r2SCAN meta-GGA run on Pt2CuAl (P4/mmm, no. 123), substitutional Mn impurity at the Cu site (Mn_{Cu}), 12.5% Mn finished: density of states within about 0.4 eV of the Fermi energy = 0.225 states/eV per atom, spin polarisation near the Fermi level = -10.28 %, net spin magnetisation per cell = 4.161 μB, maximum local spin moment = 4.007 μB
r2SCAN meta-GGA run on Rh2Cu (P-3m1), neutral Cu-on-Rh antisite, 27-atom cell finished: density of states within about 0.4 eV of the Fermi energy = 1.149 states/eV per atom